Crystal & Case & Method & Remark & Result \\
\hline
methylated amorphous SiO2 with 2.8 × 10¹⁴ Si-CH3/cm² and 1.4 × 10¹⁴ OH/cm² (SiOCH model) & reaction O-H* + Ir(acac)3 → O-Ir(acac)2* + Hacac (Ir(acac)3 = tris(acetylacetonato)iridium) at a full inhibitor layer of (dimethylamino)trimethylsilane (bound by SiMe3(NMe2) + H* → SiC3H9* + C2H7N; 0.7 per nm²), 1.45 nm² surface unit cell, gas-phase pressure of 10 Pa & transition-state theory on ωB97M-V//r²SCAN+rVV10 & not checked against measurements; one patch of a glass that a learned potential made; the slab may have a lower form; with estimated vibrations & log10 k in s⁻¹ for the product desorption step at 250 °C 2.8; base-10 logarithm of the reactive sticking coefficient, 250 °C -23.5 \\
amorphous HfO2 surface bearing 6.7 OH groups per nm² & reaction O-H* + CoCp2 → O-Co(C5H5)* + CpH (CoCp2 = bis(cyclopentadienyl)cobalt), 1.19 nm² surface unit cell, gas-phase pressure of 10 Pa & transition-state theory on rev-vdW-DF2//r²SCAN+rVV10 & not checked against measurements; its electronic state is in doubt; one patch of a glass that a learned potential made & log10 k in s⁻¹ for the product desorption step at 250 °C 11.0 \\
β-Si3N4(0001) with 6.0 Cl and 6.0 NH per nm² & reaction Cl* + Hf(NEtMe)4 → NEtMe* + HfCl(NEtMe)3 (Hf(NEtMe)4 = tetrakis(ethylmethylamido)hafnium), 1.50 nm² cell, gas at 10 Pa & transition-state theory on ωB97M-V//r²SCAN+rVV10 & not checked against measurements & log10 k in s⁻¹ for the product desorption step at 250 °C 12.6 \\